Computed values

harmonic transition-state theory on RPBE//rev-vdW-DF2 gives the dissociation of adsorbed Ta(HF)(NH)F2 to adsorbed Ta(NH)F2 and HF on N-terminated ε-TaN(10-11) (remark: freeing the products takes more than this barrier; a reactant or product has no intact minimum) a log10 of the forward rate constant in s⁻¹ (200 °C) of 10.2, a log10 of the forward rate constant in s⁻¹ (300 °C) of 10.6 and a log10 of the forward rate constant in s⁻¹ (400 °C) of 10.9.
harmonic transition-state theory on RPBE//rev-vdW-DF2 gives the cleavage of adsorbed SiH2N(C(CH3)(NCH3))(CH3) into surface-bound N,N'-dimethylacetamidinate and SiH2 on the nickel-terminated (100) face of delta-Ni2Si (axes chosen so that b < a < c) (Me-amd: N,N'-dimethylacetamidinate) (remark: no saddle was found on the path) a log10 of the forward rate constant in s⁻¹ (200 °C) of 11.7, a log10 of the forward rate constant in s⁻¹ (300 °C) of 12.2, a log10 of the forward rate constant in s⁻¹ (400 °C) of 12.6 and a log10 of the backward rate constant in s⁻¹ (300 °C, per site at unit coverages) of 11.7.
harmonic transition-state theory on r2SCAN+rVV10//rev-vdW-DF2 gives the reaction Zn(C2H5)2* + MoF6* → Zn(C2H5)2F* + MoF5* on Mo(110) (remark: the same calculation in rev-vdW-DF2 missed its lab check on barriers; an adsorbed state has a lower form, perhaps behind a barrier; the path may rise further; only an estimate, as no saddle converged; further bonds break past the saddle) a log10 of the forward rate constant in s⁻¹ (200 °C, per site at unit coverages) of 12.2, a log10 of the forward rate constant in s⁻¹ (300 °C, per site at unit coverages) of 12.2 and a log10 of the forward rate constant in s⁻¹ (400 °C, per site at unit coverages) of 12.2.
harmonic transition-state theory on rev-vdW-DF2 gives the reaction SiF4* → SiF3* + F* on Ru(0001) (remark: this method missed its lab check on barriers; DFT didn't follow the whole path) a log10 of the forward rate constant in s⁻¹ (200 °C) of 5.4, a log10 of the forward rate constant in s⁻¹ (300 °C) of 6.6, a log10 of the forward rate constant in s⁻¹ (400 °C) of 7.4, a log10 of the backward rate constant in s⁻¹ (300 °C, per site at unit coverages) of 6.9 and a log10 of the reaction probability per collision from the gas (300 °C) of -6.7.
harmonic transition-state theory on RPBE//rev-vdW-DF2 gives the fragmentation of Ir(111)-bound SiH2OC(CF3)(CHC(CF3)(O)) into SiH2 and hexafluoroacetylacetonate (hfac) adsorbates (hfac: hexafluoroacetylacetonate) (remark: a pose with a barely broken bond is lower; further bonds break past the saddle) a log10 of the forward rate constant in s⁻¹ (200 °C) of 7.8, a log10 of the forward rate constant in s⁻¹ (300 °C) of 8.8 and a log10 of the forward rate constant in s⁻¹ (400 °C) of 9.4.
harmonic transition-state theory on RPBE//rev-vdW-DF2 predicts that the decomposition of chemisorbed or physisorbed CNH2 to surface-bound CNH and H on Hf/N-terminated HfN(100) (remark: the program warned about an electronic state) has a log10 of the forward rate constant in s⁻¹ (200 °C) of 7.8, a log10 of the forward rate constant in s⁻¹ (300 °C) of 8.7, a log10 of the forward rate constant in s⁻¹ (400 °C) of 9.4 and a log10 of the backward rate constant in s⁻¹ (300 °C, per site at unit coverages) of -3.0.
harmonic transition-state theory on rev-vdW-DF2 gives the surface reaction C2(ad) → 2 C(ad) on the (Al,Co)-terminated CoAl(110) slab (remark: this method missed its lab check on barriers; the program warned about an electronic state; the saddle has no imaginary mode on a rigid slab; the surface itself rearranges) a log10 of the forward rate constant in s⁻¹ (200 °C) of 0.6, a log10 of the forward rate constant in s⁻¹ (300 °C) of 2.8 and a log10 of the forward rate constant in s⁻¹ (400 °C) of 4.3.
harmonic transition-state theory on optB88-vdW//rev-vdW-DF2 predicts that the surface reaction SiCl3CH3_ads → SiCl2CH3_ads + Cl_ads on single-crystal Ni(111) (remark: the same calculation in rev-vdW-DF2 missed its lab check on barriers) has a log10 of the forward rate constant in s⁻¹ (200 °C) of 7.4, a log10 of the forward rate constant in s⁻¹ (300 °C) of 8.2, a log10 of the forward rate constant in s⁻¹ (400 °C) of 8.8, a log10 of the backward rate constant in s⁻¹ (300 °C, per site at unit coverages) of -2.5 and a log10 of the reaction probability per collision from the gas (300 °C) of -2.8.
harmonic transition-state theory on rev-vdW-DF2 gives the CH3OH(a) → CH3O(a) + H(a) step on the C49-TiSi2(021) slab terminated by Si (bulk cell with a < c < b) (remark: this method missed its lab check on barriers) a log10 of the forward rate constant in s⁻¹ (200 °C) of 10.0, a log10 of the forward rate constant in s⁻¹ (300 °C) of 10.3, a log10 of the forward rate constant in s⁻¹ (400 °C) of 10.6, a log10 of the backward rate constant in s⁻¹ (300 °C, per site at unit coverages) of -2.7 and a log10 of the reaction probability per collision from the gas (300 °C) of -1.5.
harmonic transition-state theory on optB88-vdW//rev-vdW-DF2 predicts that Al(CH3)2(ads) → Al(CH3)(ads) + CH3(ads) on Al3Ti(110) with Al termination (remark: the same calculation in rev-vdW-DF2 missed its lab check on barriers; no saddle, as the path falls straight to the products) has a log10 of the forward rate constant in s⁻¹ (200 °C) of 11.7, a log10 of the forward rate constant in s⁻¹ (300 °C) of 11.8, a log10 of the forward rate constant in s⁻¹ (400 °C) of 11.8 and a log10 of the backward rate constant in s⁻¹ (300 °C, per site at unit coverages) of 11.4.
harmonic transition-state theory on rev-vdW-DF2 predicts that the decomposition SiHF2* → SiF2* + H* over Si-terminated PtSi(011), indexed with b < a < c (remark: this method missed its lab check on barriers) has a log10 of the forward rate constant in s⁻¹ (200 °C) of 8.0, a log10 of the forward rate constant in s⁻¹ (300 °C) of 8.7, a log10 of the forward rate constant in s⁻¹ (400 °C) of 9.2 and a log10 of the backward rate constant in s⁻¹ (300 °C, per site at unit coverages) of 6.1.
harmonic transition-state theory on rev-vdW-DF2 predicts that splitting of chemisorbed (CH3)3CN into adsorbed CH3C(CH2)(CH3)N and a hydrogen adatom on Si-terminated Mo5Si3(110) (remark: this method missed its lab check on barriers; the barrier may be too low, as DFT didn't follow the whole path) has a log10 of the forward rate constant in s⁻¹ (200 °C) of -3.8, a log10 of the forward rate constant in s⁻¹ (300 °C) of -1.0, a log10 of the forward rate constant in s⁻¹ (400 °C) of 0.9 and a log10 of the backward rate constant in s⁻¹ (300 °C, per site at unit coverages) of -0.9.